Simulation summary

According to DFT (r2SCAN), Li₃PTeSe₃ [Cm] has a low-frequency dielectric constant of 8.1.

At the DFT-PBEsol level, Rb₅Na₃S₄ [Pm] shows a low-frequency dielectric constant of 9.4.

According to SG4, CaMg₂CdO₄ [Cmmm] has a low-frequency dielectric constant of 35.7.

At the r2SCAN+D3(BJ)-ATM level, KLuRuH₆ [F-43m] shows a low-frequency dielectric constant of 20.7.

At the DFT (r2SCAN) level, BaHOBr [P6₃mc] shows a low-frequency dielectric constant of 6.8.

According to DFT-PBEsol, LiAsSe2 [R3m] (remark: doubtful) has a low-frequency dielectric constant of 81.1.

At the DFT-PBEsol level, Cs₃Ga₃SbAs₂H₃ [R3] (remark: doubtful) shows a low-frequency dielectric constant of 12.8.

According to DFT (r2SCAN), ZnIn₂SnO₆ [R3] (ε_[0001] = -2.4%, uniaxial) has a low-frequency dielectric constant of 13.0.

According to r2SCAN+D4, Rb₂SeCl₄I₂ [I4/m] has a low-frequency dielectric constant of 8.6.

According to DFT-PBEsol, rhombohedral LaGaO₃ (ε_biax = +3.6% in the (0001) plane, all other strains zero) has a low-frequency dielectric constant of 54.2. Experiment gives unstrained LaGaO3 (perovskite, Pnma) a static permittivity of 25 (298 K).

At the DFT (r2SCAN) level, MgLaLuSiO6 [R3] shows a low-frequency dielectric constant of 19.8.

At the DFT (r2SCAN) level, CdS [R3m] shows a low-frequency dielectric constant of 9.0. In the lab, CdS (P63mc) shows a static permittivity of 8.9 (300 K).

At the DFT (r2SCAN) level, BaGaAlTe₄ [P4/nbm] shows a low-frequency dielectric constant of 10.2.

According to DFT-PBEsol, Ba₂SrO₃ [Cmcm] has a low-frequency dielectric constant of 22.0.

At the DFT-PBEsol level, NaCl₂ [I4/mmm] shows a low-frequency dielectric constant of 7.7.

At the DFT-PBEsol level, KTlI₂ [R3m] (uniaxial strain ∥ [11-20]: +4.5%, transverse dimensions constant) shows a low-frequency dielectric constant of 11.2.